Simulation summary

- amorphous ternary oxide containing indium and gallium in a mole ratio of 1 to 5, Ga atom (bonded to 4 O; to 5 O without the defect; 2.31 Å from the defect) at an O vacancy with two H 4.2 and 7.2 Å away (charge +2; as one H on metal and a hydroxyl; the missing O was bonded to 3 Ga; the metals nearest to the vacant site are Ga at 1.9 Å, Ga at 2.2 Å, Ga at 2.3 Å, Ga at 3.0 Å and Ga at 3.0 Å): HSE06 on r2SCAN geometries (remark: such values missed their lab check; a learned potential made the glass) ⁷¹Ga C_Q 31.5 MHz
- amorphous ternary oxide containing gallium and zinc in a mole ratio of 5 to 1, Ga atom (bonded to 4 O; 3.48 Å from the defect) at an O vacancy holding one H (charge -1; as H on metal; the missing O was bonded to 3 Ga; nearest metals Ga at 1.6 Å, Ga at 1.7 Å, Ga at 2.2 Å, Ga at 3.2 Å and Ga at 3.3 Å): HSE06 on r2SCAN geometries (remark: such values missed their lab check; a learned potential made the glass; metals trap two of the electrons) ⁷¹Ga C_Q 19.1 MHz
- amorphous ternary oxide containing gallium and zinc in a mole ratio of 2 to 1, Ga atom (with a share of the trapped electrons; neighbours O at 1.89, 1.95 and 1.98 Å; nearest metal Ga at 2.64 Å; 1.38 Å from the defect) at an O vacancy (charge 0; the missing O was bonded to 3 Ga; nearest metals Ga at 1.4 Å, Ga at 1.5 Å, Ga at 2.8 Å, Ga at 3.4 Å and Ga at 3.6 Å): r²SCAN (remark: such values missed their lab check; a learned potential made the glass; includes a lasting rearrangement of the glass) ⁷¹Ga C_Q -22.3 MHz, η (EFG) 0.71
- amorphous In-Ga-Zn oxide (In:Ga:Zn = 10:1:1), Ga atom (with a share of the trapped electrons; neighbours O at 1.91, 1.92 and 1.96 Å; nearest metal In at 2.80 Å; 1.59 Å from the defect) at an O vacancy with one H 3.3 Å away (charge -1; as H on metal; the missing O was bonded to 2 Ga and 1 Zn; the metals nearest to the vacant site are Ga at 1.6 Å, In at 2.0 Å, Ga at 2.2 Å, Zn at 3.3 Å and In at 3.7 Å): LAK on r2SCAN geometries (remark: such values missed their lab check; a learned potential made the glass; it may ionize in a larger cell; metals trap two of the electrons, and in HSE06 such forms are almost never as stable as charge +1; includes a lasting rearrangement of the glass) ⁷¹Ga C_Q -19.6 MHz, η (EFG) 0.76
- amorphous In-Ga oxide (In:Ga = 1:2), Ga atom (bonded to 5 O; to 4 O without the defect; 2.54 Å from the defect) at interstitial H (charge +1; as a hydroxyl; nearest metals Ga at 2.2 Å, Ga at 2.4 Å, Ga at 2.5 Å, In at 2.9 Å and Ga at 3.3 Å): HSE06 on r2SCAN geometries (remark: such values missed their lab check; a learned potential made the glass) ⁷¹Ga C_Q -16.1 MHz
- amorphous phase of In-Ga-Zn-O with 1:4:1 cation stoichiometry, Ga atom (bonded to 5 O; 2.98 Å from the defect) at interstitial H (charge -1; as H on metal; nearest metals Ga at 1.6 Å, Zn at 1.8 Å, Ga at 2.8 Å, Ga at 2.9 Å and Ga at 3.0 Å): r²SCAN (remark: such values missed their lab check; a learned potential made the glass; usually not the lowest form at this charge) ⁷¹Ga C_Q -8.7 MHz, η (EFG) 0.89
- amorphous phase of In-Ga-Zn-O with 1:2:1 cation stoichiometry, Ga atom (bonded to 5 O; 3.83 Å from the defect) at an O vacancy (charge +2; the missing O was bonded to 2 In, 1 Ga and 1 Zn; nearest metals Ga at 2.1 Å, In at 2.3 Å, Zn at 2.6 Å, In at 3.1 Å and Zn at 3.3 Å): HSE06 on r2SCAN geometries (remark: such values missed their lab check; a learned potential made the glass) ⁷¹Ga C_Q 11.6 MHz
- amorphous form of Ga2O3, Ga atom (bonded to 5 O; 2.76 Å from the defect) at interstitial H (charge -1; as a hydroxyl; nearest metals Ga at 2.4 Å, Ga at 2.5 Å, Ga at 2.8 Å, Ga at 3.0 Å and Ga at 3.0 Å): r²SCAN (remark: such values missed their lab check; a learned potential made the glass; metals trap two of the electrons; includes a lasting rearrangement of the glass) ⁷¹Ga C_Q -6.8 MHz, η (EFG) 0.71